Simulation summary

bare (100)-oriented copper surface, O atom (bonded to 4 Cu of the surface) of reacted O3 (split into O (on Cu) and O2 (on Cu)), surface coverage 0.99 nm⁻² by r2SCAN ΔSCF on r2SCAN+rVV10 geometries (remark: other products may be lower) → O 1s core-level binding energy (CLBE, Fermi-level reference, aligned to one measured peak) 528.98 eV
α-cristobalite SiO2(101) with 4.9 single silanols per nm², O atom (in C6H20HfN3O3Zr; bonded to H and Zr; accepting an H bond from O) of the adsorbed product of the step Zr-O-H* + Hf(NMe2)4 → Zr-O-Hf(NMe2)3* + HNMe2 (earlier: ZrCl4 binds at O-H and loses Cl as HCl, then H2O replaces the grafted group's Cl with OH, releasing HCl (three times)), coverage 0.61 per nm² by PBEsol ΔSCF on r2SCAN+rVV10 geometries (remark: its lab check passed, but had no case like this; the product may have lower forms) → O 1s core-level binding energy (CLBE, from the surface's pre-adsorption vacuum level, aligned to one measured peak) 537.80 eV, XPS chemical shift of O 1s from the substrate component -0.14 eV